Simulation summary

tetragonal perovskite TiPbO3, +2.4% [100] uniaxial strain; PET-OMat-S (machine-learned potential); strain energy per atom 2.932 meV/atom; σ_uniaxial (tensile > 0) 2.812 GPa